Compound	Case	Method	Remark	Longitudinal surface stress along the 5.06 Å edge of the surface cell (negative if compressive) [N/m]	Surface stress component perpendicular to the 5.06 Å axis (positive in tension) [N/m]	Magnitude of the surface shear stress along the 5.06 Å cell edge [N/m]
a free-standing (101) film of 8 cation layers cut from polar orthorhombic (Pca21) ZrO2	polar axis c, with 1 × (NH2⁻ added on the positive face and H⁺ added on the negative face) per 37 Å² cell	r²SCAN+rVV10	not checked against measurements	0.28	4.72	1.07
slab model of the antipolar orthorhombic Pbca Hf0.5Zr0.5O2 (100) surface (free-standing, 6 cation layers)	indices in the a, b, c = 10.0, 5.2, 5.1 Å setting, Hf/Zr alternating plane by plane, after adsorption of 2 H2O per side per 27 Å² cell	r²SCAN+rVV10	not checked against measurements	-1.18	-1.96	0.00